According to r2SCAN, Hf<sub>7</sub>Ti<sub>2</sub>CdSn<sub>2</sub> (P4/mmm, No. 123) has a lead of parallel spins over the best other order of -25 meV per magnetic atom.

According to r2SCAN, Ti<sub>5</sub>SnN<sub>2</sub> (Cmmm, No. 65) has a lead of parallel spins over the best other order of -28 meV per magnetic atom.